Computed values

Ta(OH)₂Cl₃ + H₂O → Ta(OH)₃Cl₂ + HCl (gas-phase protonolysis)
functional: PBE0-D3(BJ)//ωB97X-D3(BJ)
remark: the same calculation in ωB97M-V missed its lab check on activation energies; the saddle lies below the separated products
singlet TS enthalpy relative to isolated reactants (T = 298 K): -2.0 kJ mol⁻¹

reaction Ru(EtCp)(dmpd)* + O* → Ru(dmpd)* + cyclo[C(CH2CH3)(O)CHCHCHCH]* on Ru(10-15) precovered with 5.9 O per nm², 1.69 nm² cell, dmpd: 2,4-dimethylpentadienyl
functional: harmonic transition-state theory on r2SCAN+rVV10//rev-vdW-DF2
remark: the same calculation in rev-vdW-DF2 missed its lab check on clean surfaces' barriers; the layer rearranges into a higher form than its reference, and a lower one may exist; the barrier may be far too high, as the path may not begin at the reactant's lowest pose; the search may have missed a lower arrangement of the layer; the barrier may be too low, as DFT didn't follow the whole path; DFT didn't follow the whole path; the saddle is mainly another motion than the bond's breaking; may be too fast, as any rise to the separated fragments isn't counted
log10 of the forward rate coefficient in s⁻¹ per surface site at 200 °C, for unit coverages of the reactants: -25.6
log10 of the forward rate coefficient in s⁻¹ per surface site at 300 °C, for unit coverages of the reactants: -18.9
log10 of the forward rate coefficient in s⁻¹ per surface site at 400 °C, for unit coverages of the reactants: -14.3

the reaction Si3H8* → SiH3SiHSiH3* + H* on Si-terminated C54-TiSi2(111) precovered with 3.7 N(CH3)2 per nm², 1.36 nm² cell
functional: harmonic transition-state theory on r2SCAN+rVV10//rev-vdW-DF2
remark: the same calculation in rev-vdW-DF2 missed its lab check on clean surfaces' barriers; an adsorbed state may be short-lived; it may split as it lands; the layer rearranges into a higher form than its reference, and a lower one may exist
log10 of the forward rate constant in s⁻¹ at 200 °C: 5.5
log10 of the forward rate constant in s⁻¹ at 300 °C: 6.4
log10 of the forward rate constant in s⁻¹ at 400 °C: 7.1

Cl/α-cristobalite SiO₂(101) at a coverage of 4.9 nm⁻², etch step (*O)3SiCl + HCl(g) + H2O(g) → (*O)2SiCl2 + *OH + H2O(g) (HCl breaking the Si-O back bond, with H2O as the proton's relay), 1.63 nm² surface cell
functional: rev-vdW-DF2//r2SCAN+rVV10
remark: not checked against measurements; a better way to the gas may need less
desorption energy of the gas-phase product: 0.40 eV

luzonite Ga₀.₇₅Al₀.₂₅As, rhenium incorporated on the gallium sublattice, ordered alloy
functional: HSE06
remark: a charge may not be stable
minimum stable charge q_min: -1 e

amorphous oxide of Ga and Zn in the atomic ratio 1:5, H atom (of a hydroxyl; nearest O at 0.995 and 1.65 Å; its O has Zn at 2.04 Å (which has 4 O), Zn at 2.12 Å (5 O), Zn at 2.34 Å (4 O)) at interstitial H (charge -1; as a hydroxyl; nearest metals Zn at 2.3 Å, Zn at 2.4 Å, Zn at 2.5 Å, Ga at 2.5 Å and Zn at 2.7 Å)
functional: LAK on r2SCAN geometries
remark: such values missed their lab check, which had only other elements; a learned potential made the glass; metals trap two of the electrons, and in HSE06 such forms are almost never as stable as charge +1; includes a lasting rearrangement of the glass
²H quadrupole coupling C_Q (eQV_zz/h): 0.199 MHz
asymmetry parameter η of the electric field gradient tensor: 0.05

a shorted capacitor of polar (Pca21) Hf0.5Zr0.5O2 (001) between Si-ended CoSi2(001) electrodes, 8 cation planes thick, ordered alloy, fluorite-type CoSi2 strained to fit the film, abrupt single-domain model, polarization counted from cubic fluorite, with 1/2 O added for each outermost cation at its top interface, polarized away from the top interface
functional: LDA on r2SCAN+rVV10 geometries
remark: not checked against measurements; the electrode is strained by up to 5.1%
electron barrier shift ΔΦe at the upper interface (nonstoichiometric minus stoichiometric): 0.91 eV

β-Si₃N₄(0001) surface with 6.0 NH₂/nm² and 6.0 NH/nm², reaction N-AlMe(NH2)* + NH3 → N-Al(NH2)2* + CH4 (co-reactant's ligand exchange; following N-H* + AlMe3 → N-AlMe2* + CH4 and then N-AlMe2* + NH3 → N-AlMe(NH2)* + CH4; the grafted Al is bonded to one N and two NH2 of the surface), 1.50 nm² supercell
functional: r2SCAN+rVV10
remark: this method missed its lab check on barriers
activation energy Ea measured from the adsorbed state: 1.53 eV
TS energy relative to isolated reactants: 1.10 eV
reverse activation barrier from an intermediate: 2.28 eV

NH₃-assisted reaction of H2O with Si(SiH₃)₂F-H (Si cluster model) that breaks the Si–H bond in aqueous solution, 3 additional explicit H₂O, etchant at 1 mol L⁻¹, associative reaction path
functional: ωB97M-V/SMD//B3LYP-D4
remark: this method missed its lab check
gas-phase electronic contribution to the activation free energy at 25 °C: -7.8 kJ mol⁻¹
continuum solvation component of the Gibbs free energy barrier at 25 °C: 8.2 kJ mol⁻¹
zero-point vibrational energy (ZPVE) contribution to the Gibbs energy of activation at 25 °C: -1.9 kJ mol⁻¹
thermal enthalpy contribution to ΔG‡ at 25 °C: -2.4 kJ mol⁻¹
entropy correction (-TΔS) to the Gibbs activation energy at 25 °C: 58.9 kJ mol⁻¹

cubic ZrN (zirconium nitride) in Fm-3m, diffusion of interstitial iridium
functional: r2SCAN
QB(Ir, TS) from Bader charge analysis: -0.30 e
transition-state iridium magnetic moment: 0 μB
defect relaxation volume in the saddle-point configuration: 25.6 Å³
d_min(Ir-N) at the TS: 2.02 Å
d_min(Ir-Zr) at the TS: 2.26 Å

otherwise H-passivated Si(001)-(2 × 1) surface, reaction Ga(CH3)2* + H* → GaCH3* + CH4(g) (elimination from an adsorbed fragment; the group's CH3 leaves with the other site's H, and its Ga atom bonds to that site) at the two atoms of one dimer (Si-Ga(CH3)2 and Si-H), 2.36 nm² supercell
functional: HSE06-D3(BJ)//r2SCAN+rVV10 with a ωB97M-V cluster correction
remark: not checked against measurements
Ea: 2.31 eV
activation barrier for the reverse reaction, starting from the adsorbed products: 1.37 eV

amorphous indium gallium zinc oxide with an atomic ratio of In:Ga:Zn = 3:1:2, Zn atom (bonded to 4 O; 3.24 Å from the defect) at interstitial H (charge +1; as a hydroxyl; nearest metals Zn at 2.4 Å, In at 2.5 Å, Zn at 2.7 Å, In at 2.8 Å and Ga at 2.8 Å)
functional: r2SCAN
remark: not checked against measurements; a learned potential made the glass; without the cell's charged background, about 0.2 eV higher per unit of positive charge; with the core hole its sign may differ
initial-state zinc 1s core-electron binding energy minus its mean value in the film without defects: 0.39 eV
initial-state Zn 1s core-level shift (CLS) from the same atom's binding energy in the pristine structure: 0.04 eV